Computed values

| formula | space group | system | functional | remark | surface energy [J/m²] |
|---|---|---|---|---|---|
| SrAuZnSi2 | I-4m2 | (100) surface, 8.5 Å film | N12 | doubtful: it includes the strain energy of another functional's geometry | 1.02 |
| AgAlO2(110) surface | I-42d | 8.7 Å slab | BLYP | doubtful: it includes the strain energy of another functional's geometry | 1.10 |